First-principles data

| Formula | Symmetry | Method | Root mean square atomic displacement (F, ∥ c, 298 K) [angstrom] | r.m.s. amplitude of thermal vibration of F transverse to the c-axis at T = 298 K [angstrom] |
|---|---|---|---|---|
| Tl2Zr3OF12 | R-3m | r²SCAN | 0.112 | 0.108 |